First-principles data

tetragonal ordered SnSe0.5Te0.5 in P4/mmm, at 1.5 GPa
functional: LDA
calculated band gap: 0.00 eV